Simulation summary

Within DFT-PBEsol, Al3Co (No. 221) is found to have a density ρ of 4.377 g/cm^3, a ⟨d_NN⟩ of 2.657 Å, a lattice constant a of 3.758 Å and a mean distance d_avg of the 12 nearest atoms from the Al site of 2.657 Å.
A 2D sheet of Mo2SSe3 (both in-plane lattice constants changed by +1.6%) was studied in GFN1-xTB (tight binding), where its directional harmonic mean hole mass ⟨1/m_h*⟩⁻¹ equals 1.577 m₀, its E(ε) − E(0) equals 4.898 meV per atom and its average in-plane stress σ_2D (+ tensile, − compressive) equals 1.480 N/m.
Within DFT-PBE, Ca2Co3As4 (No. 139) is found to have a formation energy of -0.58 eV atom⁻¹.
ZrTa3Nb4N8 (No. 156) (pressurized to 9 GPa) was studied in MS2, where its density of states within about 0.4 eV of the Fermi energy equals 0.216 states/eV per atom.
Within DFT (LDA), YAlAs2 (No. 123) (in the unit cell of ScAlAs2) is found to have a mean Fermi velocity ⟨v_F⟩ of 6.842 10⁵ m/s, a polycrystalline shear modulus in the Voigt-Reuss-Hill approximation of 51.90 GPa, a Young's modulus (Voigt–Reuss–Hill average) of 137.4 GPa, an elastic tensor component C11 of 228.9 GPa, an elastic tensor component C12 of 131.6 GPa and an elastic tensor component C13 of 44.54 GPa.
Within rev-vdW-DF2, MoW3Te8 (No. 44) (under uniaxial strain of -1.5% in the [001] direction) is found to have a calculated bandgap energy of 0.73 eV.
sinoite (disilicon dinitride oxide) (-1.2% biaxial strain parallel to (010)) was studied in DFT-PBEsol, where its d_max from Si to its first coordination shell equals 1.730 Å and its strain along the (010) plane normal equals 0.540 %.
Within DFT-PBE, LiPO2 (R-3m) is found to have a Debye temperature Θ_D from the average sound velocity of 664.3 K.